Calculated properties

A neutral Sc vacancy (next to 2 Ag and 6 Al) in Sc4AgAl3 (space group Pmmm) (32-atom cell) was studied in r²SCAN, where its mean outward shift of the defect site's first shell of neighbours equals -0.368 Å and its largest shift of a host atom equals 0.419 Å.

Within HSE06, Fe at the Nb position (FeNb) in Nb4O5 (space group P42/nmc) (site fraction 1/16) (remark: doubtful: the cells may be in different spin or electronic states, so their differences needn't come from the stated change) is found to have a substitution energy of 1.86 eV.

In experiments on MnBr2 (CdI2 type, P-3m1), the ordered moment is 5 μB (for Mn). manganese bromide (space group P63mc) was studied in rev-vdW-DF2, where its largest spin moment on one atom equals 4.404 μB.

Within HSEsol, indium bismuthide (space group P42/mnm) is found to have a theoretical band gap of 0.00 eV.

Al3B2As5 (space group Imm2) was studied in GAM, where its volume equals 19.5 Å³/atom.

Within r2SCAN+rVV10, the (10-10) face of δ-Al3Pd2 (space group P-3m1) (14.6 Å thin film) is found to have a density of states within about 0.2 eV of the Fermi level of 0.276 states/eV per atom.

Within HSE06, the (1 0 0) face of PtCo2W (space group I-4m2) (5.5 Å thin film) is found to have a density of states within about 0.2 eV of the Fermi level of 0.302 states/eV per atom, a spin polarisation near the Fermi level of -1.04 % and a largest spin moment on one atom of 2.193 μB.

Within PBEsol, the (1 0 0) face of ZnLiKTe2 (space group C2/m) (18.0 Å thin film) is found to have an ionization energy of 4.17 eV.

Within r²SCAN, SnPd2BaSb (space group P4/nmm) is found to have a theoretical band gap of 0.00 eV.

Within optPBE-vdW, the (0 0 1) face of NiPrGe2 (space group Cmcm) (4.2 Å thin film) (remark: doubtful) is found to have a density of states within about 0.2 eV of the Fermi level of 2.271 states/eV per atom.

Within rev-vdW-DF2, Sn at the Sb position (SnSb) in BiSbTe (space group Pnma) (site fraction 1/8) is found to have a substitution energy of 0.27 eV.

The (0 0 1) face of NbBa2Li3N4 (space group C2/c) (14.3 Å thin film) was studied in HISS+SOC, where its theoretical smallest direct gap equals 2.672 eV.

Experimentally, AuKTe (P63/mmc) has a = 4.646, c = 9.744 Å (InNi2 (filled NiAs) type). Within r²SCAN, AuKTe (space group P63/mmc) is found to have a lattice constant a of 4.714 Å and a lattice constant c of 9.785 Å.

Within r²SCAN, a neutral Si-on-Ge antisite defect (SiGe) in GeSi5 (space group C2) (48-atom supercell) is found to have a mean outward shift of the defect site's first shell of neighbours of -0.036 Å and a largest shift of a host atom of 0.036 Å.

Within PBEsol+U, Mg3Be3NiO8 (space group C2/m) is found to have a volume of 8.1 Å³/atom.

The (1 1 0) face of ordered ZrIn0.5Al0.5 (space group P4/mmm) (4.3 Å thin film) was studied in LDA (remark: doubtful: it includes the strain energy of another functional's geometry), where its surface energy equals 1.68 J/m2.

Within r²SCAN, a neutral Ti-on-Nb antisite defect (TiNb) in Ti3NbHfC5 (space group R3m) (40-atom supercell) is found to have a density of states within about 0.4 eV of the Fermi level of 0.187 states/eV per atom.

Within PET-OMat-S (machine-learned potential), a neutral K-on-Cs antisite defect (KCs) in Cu3K2CsSb2 (space group R-3m) (32-atom supercell, referenced to the pure elements) is found to have a formation energy of 0.13 eV.

Within r²SCAN, Ni at the Ir position (NiIr) in Ga4IrRu2Sr (space group R-3m) (site fraction 1/4) is found to have a substitution energy of 0.09 eV.

A neutral vacant Po site (VPo) in LiNaPo (space group P4/nmm) (24-atom supercell, referenced to the pure elements) was studied in WC, where its formation energy equals 3.42 eV.

Ga at the Zn position (GaZn) in AlZnMg6 (space group C2/m) (site fraction 1/4) was studied in optB88-vdW (remark: doubtful: it includes the strain energy of another functional's geometry), where its substitution energy equals -0.15 eV.

GaAlMn2Ge2 (space group Imma) was studied in PBEsol+DMFT, where its largest lasting moment of a d shell in the paramagnet equals 2.157 μB and its largest instantaneous moment of a d shell equals 2.723 μB.

A neutral Br self-interstitial (Br(i)) in SnCsFBr2 (space group P-1) (30-atom supercell, referenced to the pure elements) was studied in HSE06, where its formation energy equals 0.83 eV.

A film, in (001) orientation, of VSiO3 (≈10-Å-thick layer with the outermost O substituted by S, indices in the ordered crystal's lattice basis) was studied in HISS, where its largest spin moment on one atom equals 2.421 μB.